First-principles data

DD-r²SCAN predicts that a F interstitial paired with a H interstitial (F(i)–H(i)) in monoclinic hafnium oxide in P21/c (total magnetic moment 0 μB for q = 0 and 1 μB for q = -1) (remark: one charge is never the lowest (negative U); the host also self-traps holes; such values missed their lab check) has an emission width at 0 K (hole capture at charge -1) of 0.54 eV.